First-principles data

Q: What does HSE06 give for V_O defect in amorphous InGaZnO4 (mean of 4 O sites, each with 3 In + 1 Zn nearest neighbours, EF = CBM, against ½O2) (remark: a learned potential made the glass; not checked against measurements)?
A: The E^f (q = +2) is 3.41 eV.

Q: What does RPBE//rev-vdW-DF2 give for I-precovered Rh(111) (4.0 I per nm²) with adsorbed RhCl (cell cross-section 1.01 nm^2) (remark: the same calculation in rev-vdW-DF2 missed its lab check on clean surfaces)?
A: The ΔEf (vs. Rh(s), HCl(g), H2(g)) is 0.58 eV and the change in adsorption energy relative to the clean surface (positive = weaker binding) is 0.04 eV.

Task: estimate the r2SCAN+rVV10//rev-vdW-DF2 result for Al(iPr-amd)I adsorbed on Al/Ni-terminated NiAl(110) (iPr-amd: N,N'-diisopropylacetamidinate) (remark: the same calculation in rev-vdW-DF2 missed its lab check; a bond is so stretched that an adsorbate may be little more than its pieces; some starts fell apart, so it may be short-lived).
Answer: formation energy (reference states: Al(s), CH4(g), NH3(g), HI(g), H2(g)) 3.29 eV

Q: What does RPBE//rev-vdW-DF2 give for Ru(CH2)Cp(CO)2 adsorbed on Ru(0001) (remark: the same calculation in rev-vdW-DF2 missed its lab check; some starts fell apart, so it may be short-lived)?
A: The formation energy referenced to solid Ru and gas-phase CH4, H2O and H2 is 10.69 eV.

Q: What does RPBE//rev-vdW-DF2 give for H adatom on the Mo(110) surface with an initial C6H6 areal density of 2.3 nm⁻² (cell cross-section 1.75 nm^2) (remark: the same calculation in rev-vdW-DF2 missed its lab check on clean surfaces)?
A: The formation energy w.r.t. H2 gas is -0.51 eV.

Q: What does RPBE//rev-vdW-DF2 give for Ir(CH2CHCCH2)_ads on iridium (111) (remark: the same calculation in rev-vdW-DF2 missed its lab check)?
A: The ΔEf (vs. Ir(s), CH4(g), H2(g)) is 5.71 eV.

Q: What does RPBE//rev-vdW-DF2 give for SiCH3 on Si-terminated MnP-type RhSi(011), axes b < a < c (remark: the same calculation in rev-vdW-DF2 missed its lab check)?
A: The formation energy w.r.t. CH4(g) + SiH4(g) + H2(g) is -0.09 eV.

Task: estimate the rev-vdW-DF2 result for surface-bound Ir(CH3C(O)CHC(CH2)O) on the aluminum/iridium-terminated (110) facet of IrAl (remark: this method missed its lab check).
Answer: formation energy referenced to solid Ir and gas-phase CH4, H2O and H2 5.72 eV

Task: estimate the HISS result for N on O's site in amorphous In-Ga-Zn oxide (In:Ga:Zn = 1:3:2) (at an O site originally bonded to Ga at 1.84 Å, Ga at 1.85 Å, Zn at 1.99 Å, Fermi level at the conduction band minimum, against ½N2 and ½O2) (remark: a learned potential made the glass; not checked against measurements, and a related check on crystals missed; a single hole may be bound too weakly; one site in one model).
Answer: E^f (q = 0) 4.60 eV